TiNi2Ga (P4/mmm) by PET-OMat-S (machine-learned potential) (remark: without LO-TO splitting) => highest optical phonon frequency at Γ 282 cm-1
GeIr2SiSr (I4mm) by TM => volume per atom 17.9 Å^3/atom
BaBi2Pb (Cmcm) by GGA-PBEsol => formation energy -0.47 eV/atom
PbPtSr (P213) by r²SCAN => formation energy -0.71 eV/atom
Co6IrPtSi4 (Pm), (001)-plane biaxial strain: -1% by GGA-PBEsol => volume per atom 11.2 Å^3/atom
Cu6Ta7 (R-3m), +1.5% equibiaxial strain in (0001), other strain components zero by r²SCAN => density of electronic states g(E) within roughly 0.4 eV on either side of the Fermi level 0.737 states/eV per atom, direction-averaged in-plane stress σip (positive for tension) 6.517 GPa
AgH3K (I4/mmm) by r²SCAN => bulk elastic modulus 21 GPa
CNTi4 (Cmmm) by r²SCAN => density of electronic states g(E) within roughly 0.2 eV on either side of the Fermi level 0.523 states/eV per atom
AsB4BiSb2 (Amm2), (001)-plane biaxial strain: -0.8% by G0W0+BSE => median photon energy hν for optical transitions 4.697 eV
Cd4SSe2Te (Amm2), under 8 GPa pressure by HSE06 => theoretical energy gap 1.25 eV
Al6IrLa (P4/mmm) by LDA => formation energy -0.54 eV/atom
Al4NP2As (Pm) by r²SCAN => lowest Γ-point phonon frequency excluding acoustic modes (imaginary reported as negative) 94.22 cm-1
GaMg2Zr (I4/mmm) by PET-OMat-S (machine-learned potential) => lowest Γ-point phonon frequency excluding acoustic modes (imaginary reported as negative) 82.00 cm-1
K2O6PoZr (P4/mmm), P4/mmm-ordered, unlike-pair fraction 33% by MGGAC => density of electronic states g(E) within roughly 0.4 eV on either side of the Fermi level 0.216 states/eV per atom
CCoFe2Lu (P4/mmm) by SevenNet-l3i5 (machine-learned potential) (remark: doubtful: the cell is unstable against strain in DFT) => C44 51.95 GPa, Poisson's ratio νH in the Hill approximation 0.356, polycrystalline longitudinal sound velocity 5.471 km/s, transverse sound velocity vt of the polycrystalline aggregate 2.583 km/s, θD from elastic constants 380.6 K
CoFeNi10Pd4 (C2/m), -1% uniaxial deformation along [010] by PET-OMat-S (machine-learned potential) => total energy per atom referenced to zero strain 0.705 meV atom⁻¹, applied uniaxial stress (σ > 0 for tension) -1.834 GPa
Fe3MnNi3Pt (P-4m2) by PET-OMat-S (machine-learned potential) (remark: without LO-TO splitting) => highest optical phonon frequency at Γ 275 cm-1
BrCsI2Sn (Pmmm) by PBEsol+D3(BJ) => volume per atom 39.8 Å^3/atom
Ag2AlCuSe4 (I-4) by PBEsol+DMFT => theoretical energy gap 0.00 eV
MgLaNi2P2 (P-3m1) by GGA-PBEsol => lowest Γ-point phonon frequency excluding acoustic modes (imaginary reported as negative) 118.0 cm-1
ZrNb3Si2 (Fmm2), -1% biaxial strain in the (010) plane by r²SCAN => theoretical energy gap 0.00 eV
CdCl4Na2 (C2/m) by PBEsol+D3(BJ) => volume per atom 21.7 Å^3/atom
Al2Co (Fm-3m) by GGA-PBEsol => density of electronic states g(E) within roughly 0.2 eV on either side of the Fermi level 0.624 states/eV per atom, average electron speed at the Fermi level 5.688 10⁵ m/s, Voigt–Reuss–Hill shear modulus 53.10 GPa, E_Hill 139.7 GPa, C11 204.1 GPa, C12 86.78 GPa
Rh4CuAl5 (P4/mmm), +2.4% biaxial strain in the (001) plane, other dimensions held by HSEsol (remark: doubtful) => density of electronic states g(E) within roughly 0.2 eV on either side of the Fermi level 0.172 states/eV per atom